Simulation summary

Task: estimate the r²SCAN+rVV10, from the Fermi surface result for tetragonal tetrapalladium sulfide (space group P-42₁c, no. 114).
Answer: direction-averaged plasma frequency 2.64 eV

Q: What does r²SCAN, from the Fermi surface give for Lu2CoGa8 (space group P4/mmm)?
A: The direction-averaged plasma frequency is 5.21 eV.

Task: estimate the r²SCAN+rVV10, from the Fermi surface result for Sc2Zn5 (space group P4/mbm).
Answer: direction-averaged plasma frequency 4.46 eV

Task: estimate the r²SCAN, from the Fermi surface result for Ba3InN (space group C2/m).
Answer: direction-averaged plasma frequency 1.43 eV

Task: estimate the r²SCAN, from the Fermi surface result for trigonal K₂Lu₃Zn₆Ge₄ (space group P-3m1, no. 164).
Answer: direction-averaged plasma frequency 2.99 eV

Task: estimate the r²SCAN, from the Fermi surface result for cubic Sc₄Sn₃ (space group I-43d, no. 220).
Answer: direction-averaged plasma frequency 0.70 eV

Q: What does r²SCAN, from the Fermi surface give for Mo2CoB4 (space group Immm)?
A: The direction-averaged plasma frequency is 3.00 eV.

Task: estimate the r²SCAN, from the Fermi surface result for L12 ZrRh₃.
Answer: direction-averaged plasma frequency 6.07 eV

Q: What does PBE, from the Fermi surface give for orthorhombic TiVGa (space group Cmcm, no. 63)?
A: The direction-averaged plasma frequency is 2.55 eV.

Q: What does r²SCAN, from the Fermi surface give for KRhBi (space group P4/nmm)?
A: The direction-averaged plasma frequency is 2.52 eV.

Q: What does r²SCAN, from the Fermi surface give for tetragonal ZrGa (space group I4₁/amd, no. 141)?
A: The direction-averaged plasma frequency is 3.25 eV.

Task: estimate the r²SCAN, from the Fermi surface result for tetragonal CaMg₂Pt₂ (space group I4/mmm, no. 139).
Answer: direction-averaged plasma frequency 5.43 eV

Task: estimate the r²SCAN, from the Fermi surface result for Heusler Ir₂MnAl (space group Fm-3m, no. 225).
Answer: direction-averaged plasma frequency 4.56 eV

Q: What does r²SCAN, from the Fermi surface give for orthorhombic TaIr (space group Pmma, no. 51)?
A: The direction-averaged plasma frequency is 5.34 eV.

Task: estimate the r²SCAN, from the Fermi surface result for hexagonal SrPdP (space group P-6m2, no. 187).
Answer: direction-averaged plasma frequency 4.85 eV

Task: estimate the r²SCAN+rVV10, from the Fermi surface result for triclinic Re₄Al₁₁ (space group P-1, no. 2).
Answer: direction-averaged plasma frequency 1.71 eV